Simulation summary

1. SrPt<sub>2</sub>Hg<sub>3</sub> (P6/mmm), in the SrPt<sub>2</sub>Zn<sub>3</sub> lattice: HSE06 (remark: without LO-TO splitting) highest zone-center phonon 262 cm⁻¹
2. Br<sub>2</sub>ICl (C2/m), (001) in-plane biaxial strain of +1.5%: LDA computed smallest direct gap 1.220 eV
3. half-Heusler HfPtGe (F-43m): LDA elastic constant C44 86.24 GPa, Poisson's ratio (Hill average) 0.327, longitudinal speed of sound in a polycrystal 4.464 km/s, transverse speed of sound in a polycrystal 2.262 km/s, elastic Debye temperature 285.3 K
4. SrTiSi<sub>2</sub>O<sub>7</sub> (Cmcm), uniaxial strain ε = +1.5% along [001]: r2SCAN static dielectric constant 9.8
5. Au2GaAlO4 (Pmma): PBEsol formation energy -1.57 eV per atom
6. BeZnSi<sub>2</sub>Sb<sub>3</sub>P (P1): PBEsol formation energy 0.00 eV per atom
7. Nb2GaC MAX phase (P63/mmc), +2.4% biaxial strain in the (11-20) plane: PBEsol volume 14.6 Å³ per atom
8. NiRhCu<sub>8</sub> (P2/m): PET-OMat-S (machine-learned potential) bulk modulus 157 GPa
9. LaCu<sub>2</sub>Zn<sub>2</sub> (I4/mmm): PET-OMAD-S (machine-learned potential) volume 17.6 Å³ per atom
10. Ti<sub>6</sub>Al<sub>3</sub>C<sub>2</sub>N (Cm), (010) in-plane biaxial strain of +1.2%: PBEsol (remark: without LO-TO splitting) highest zone-center phonon 695 cm⁻¹
11. ZnGaAsS (R3m), in the CdGaAsS lattice: PBEsol computed smallest direct gap 0.301 eV
12. ZnNi2Si2 (I4/mmm): PBEsol (remark: without LO-TO splitting) highest zone-center phonon 526 cm⁻¹
13. In<sub>2</sub>PbGeTe<sub>2</sub> (Cm): r2SCAN+rVV10 lowest optical phonon at the zone centre (negative if imaginary) 28.68 cm⁻¹
14. W2Al (I4/mmm): PBEsol elastic Debye temperature 361.5 K
15. IrRu<sub>3</sub> (Pm-3m): AM05 density of states within about 0.2 eV of the Fermi level 0.937 states/eV per atom, mean Fermi velocity 6.272 10⁵ m/s
16. MgZn<sub>3</sub>S<sub>2</sub>Te<sub>2</sub> (C2), uniaxial strain ∥ [100]: +1.6%, transverse dimensions constant: PET-OMat-S (machine-learned potential) lowest optical phonon at the zone centre (negative if imaginary) 66.49 cm⁻¹
17. In<sub>2</sub>GaAlN<sub>2</sub>P<sub>2</sub> (Amm2): PBEsol+D3 volume 17.4 Å³ per atom
18. Si2S3O (C2), +1% biaxial strain in the (010) plane: HSE06+BSE binding energy of the lowest direct exciton 0.540 eV, refractive index at 589 nm with excitons 2.279
19. Mg<sub>6</sub>HfZr<sub>2</sub>In<sub>3</sub> (C2/m): r2SCAN mean distance from Hf to its 12 nearest neighbours 3.108 Å, mean distance from Zr to its 12 nearest neighbours 3.113 Å
20. Cd<sub>2</sub>HgSTe<sub>2</sub> (P3m1): r2SCAN (remark: doubtful: the gap is so narrow that the bands may be crossed or inverted) computed smallest direct gap 0.034 eV
21. Hf2Mn3Fe (R-3m), -1% uniaxial strain along [0001]: optB86b-vdW density of states within about 0.2 eV of the Fermi level 0.973 states/eV per atom, spin polarisation near the Fermi level 10.25 %, largest spin moment on one atom 1.433 μB
22. LaZrNi2 (Amm2): HSE06 formation energy -0.25 eV per atom
23. Sc<sub>2</sub>InAlN<sub>4</sub> (Cmmm): PET-OMAD-S+D3(BJ) (machine-learned potential) volume 10.6 Å³ per atom
24. La4N2S3 (C2/c), +3% uniaxial strain along [010]: r2SCAN energy relative to the unstrained cell 6.573 meV/atom, uniaxial stress, positive in tension 2.838 GPa